DFT results

## SnZnAg$_2$Sr (Imm2)
r²SCAN results
remark: metallic, and in good metals electrons carry most of the heat
ratio of bulk to shear moduli (K/G): 3.13
longitudinal speed of sound: 3.48 km s⁻¹
transverse acoustic velocity: 1.65 km s⁻¹
mean sound velocity v$_m$: 1.85 km s⁻¹
Debye temperature: 193 K
minimum lattice contribution to the thermal conductivity: 0.46 W m-1 K-1

## SnCdSc (Cmmm)
r²SCAN results
ħω_p: 4.09 eV
r.m.s. Fermi speed: 5.69 ×10⁵ m/s
bulk resistivity × electron mean free path: 18.0 ×10⁻¹⁶ Ω m²
ω$_p$,min: 3.77 eV
largest principal value of ω$_p$: 4.57 eV
product of bulk resistivity and mean free path (ρ$_{0λ}$) along the optimal axis: 14.1 ×10⁻¹⁶ Ω m²

## MoFeLaCaO$_6$ (Pc)
r2SCAN+U results
local magnetic moment on Fe: 3.94 μ_B
local magnetic moment on Mo: -0.99 μ_B

## C$_4$H$_{16}$In$_2$N$_2$S$_7$Sb$_2$ (C2/c)
r2SCAN+rVV10 results
calculated smallest direct gap including spin–orbit coupling (SOC): 3.08 eV